Task: estimate the SevenNet-0 (machine-learned potential) result for Zr2TaRuO8 in Imm2.
Answer: elastic Debye temperature 442.4 K

Q: What does MACE-MPA-0 (machine-learned potential) give for Na2ClF in P4/mmm?
A: The elastic Debye temperature is 345.5 K.

Task: estimate the DFT (LDA) result for Cd4S3O in Pm-3m.
Answer: elastic Debye temperature 317.8 K

Task: estimate the MACE-MPA-0 (machine-learned potential) result for Zn3InAl6 in P1.
Answer: elastic Debye temperature 209.4 K

Q: What does PET-MAD-S 1.6 (machine-learned potential) give for Pd2TeS3 in Pc (remark: doubtful: it relaxed to a cell whose proportions differ from the given one's by over 8%)?
A: The elastic Debye temperature is 226.3 K.

Q: What does PET-OMat-S (machine-learned potential) give for Sn3Si5 in Amm2?
A: The elastic Debye temperature is 327.5 K.

Q: What does PET-MAD-S 1.6 (machine-learned potential) give for In4GaSb5 in Imm2?
A: The elastic Debye temperature is 205.5 K.

Q: What does PET-OMat-S (machine-learned potential) give for MgAl3Si8 in R-3m?
A: The elastic Debye temperature is 431.2 K.

Task: estimate the DFT-PBEsol result for In3PSb2 in Imm2.
Answer: elastic Debye temperature 220.8 K

Q: What does DFT-PBE give for BaNb2O6 (barium metaniobate) in P-31m?
A: The elastic Debye temperature is 345.2 K.

Task: estimate the DFT-PBEsol result for In4PSb3 in Pmm2 (remark: doubtful).
Answer: elastic Debye temperature 210.4 K

Q: What does Stillinger-Weber (force field) give for Cd4TeS3 in P-43m?
A: The elastic Debye temperature is 280.8 K.